DFT results

r2SCAN run on InGaZnO4 in the amorphous phase, Zn atom (bonded to 3 O and 1 H; to 4 O without the defect; 1.88 Å from the defect) at an O vacancy holding one H (charge +1; as H on metal; the missing O was bonded to 1 In and 3 Zn; nearest metals Zn at 1.9 Å, Zn at 2.0 Å, In at 2.0 Å, Zn at 2.8 Å and Zn at 3.3 Å) (remark: not checked against measurements; a learned potential made the glass; includes a lasting rearrangement of the glass; without the cell's charged background, about 0.2 eV higher per unit of positive charge; with the core hole its sign may differ) finished: initial-state Zn 1s core-level binding energy shift relative to the Zn average in the defect-free film = 0.60 eV, change in the atom's initial-state Zn 1s binding energy on introducing the defect = 0.56 eV